oxygen interstitial near the heterointerface of an amorphous HfO2 film on amorphous InGaZn4O7, 1.6 Å deep into amorphous HfO2 (interface 2), Q = +2 bonded to 1 O, Q = -2 bonded to 1 Hf + 1 In + 2 Zn by TASK (remark: one site in one model; the defect moves or rebonds away from this site; its depth differs with its charge; the same calculation in HSE06 missed its lab check) => transition level above valence band of amorphous InGaZn4O7 (+1/-1) 1.02 eV, transition level above valence band of amorphous InGaZn4O7 (-1/-2) 1.17 eV
N-on-O substitutional defect near the amorphous Al2O3/amorphous InGaZn4O7 heterointerface, z = 0.0 Å into a-Al2O3 (z = 0 at interface 1), bonding neighbors: 2 Al, 2 Zn by HISS (remark: one site in one model; a metastable level in HSE06; not converged with the cell's size; the same calculation in HSE06 missed its lab check) => transition level above valence band of amorphous InGaZn4O7 (+1/0) 2.10 eV